First-principles data

Formula; Symmetry; Functional; Remark; Result
Pd2YCa; P4/mmm; r2SCAN; -; "elastic constant (C11) 120 GPa; elastic constant (C12) 58.8 GPa; elastic constant (C13) 57.1 GPa; elastic constant (C33) 122 GPa; elastic constant (C44) 29.0 GPa; elastic constant (C66) 33.7 GPa"
Y2LaRb3Te6; C2/m; r2SCAN+rVV10; -; elastic constant (C46) 9.3 GPa
Pt6Ca2Si; C2/m; r2SCAN; -; elastic constant (C46) -3.5 GPa
Ba2UO10P2; C2/m; r2SCAN; elastically unstable; "elastic constant (C11) 106 GPa; elastic constant (C12) 34.9 GPa; elastic constant (C13) 33.4 GPa; elastic constant (C22) 101 GPa; elastic constant (C23) 23.5 GPa; elastic constant (C33) 71.4 GPa"
ScMgInAl; Pmmm; r2SCAN; -; "elastic constant (C44) 61.7 GPa; elastic constant (C55) 62.5 GPa; elastic constant (C66) 58.8 GPa"
Al9Fe3Y; C2/m; r2SCAN; -; "elastic constant (C44) 99.1 GPa; elastic constant (C55) 73.8 GPa; elastic constant (C66) 77.7 GPa; elastic constant (C15) 2.3 GPa; elastic constant (C25) -10.4 GPa; elastic constant (C35) 2.4 GPa"
Ba3In2Se6; C2/c; r2SCAN+rVV10; -; "elastic constant (C44) 14.1 GPa; elastic constant (C55) 18.6 GPa; elastic constant (C66) 12.2 GPa; elastic constant (C15) 1.5 GPa; elastic constant (C25) -0.6 GPa; elastic constant (C35) -1.0 GPa"
MoMn2Se4; P1; r2SCAN; -; "elastic constant (C44) 13.0 GPa; elastic constant (C55) 12.6 GPa; elastic constant (C66) 14.2 GPa; elastic constant (C14) 1.0 GPa; elastic constant (C15) -0.4 GPa; elastic constant (C16) -2.4 GPa"